Crystal	Case	Functional	Remark	Isotropic ¹¹B hyperfine coupling a [MHz]	Axial ¹¹B hyperfine coupling b (A∥ = a + 2b) [MHz]
hexagonal boron nitride	complex formed by carbon incorporated on the nitrogen sublattice and beryllium incorporated on the boron sublattice, at the measured lattice, charge +1, spin 1/2, about Cs symmetry, nucleus: B with 3 N at 1.44 to 1.46 Å, 1.46 Å from the atom with the most spin, mean of 2 alike, the higher in isotropic coupling's size of 2 such	HSE06	in a test radical the isotropic part was over 25% off the all-electron value	-12.8	3.38